According to r2SCAN+rVV10, TlBaSnSbTe5 (Cmc2_1, no. 36) has a density ρ of 6.33 g/cm^3, an atomization energy per atom of 3.23 eV per atom and a density of states at the Fermi energy of 0.014 per eV per atom.

According to r2SCAN meta-GGA, GdFeSi (P4/nmm, no. 129) has a density ρ of 7.23 g/cm^3, a formation energy ΔEcp relative to the most competing phases of 44 meV atom⁻¹, an atomization energy per atom of 4.97 eV per atom and a density of states at the Fermi energy of 0.49 per eV per atom.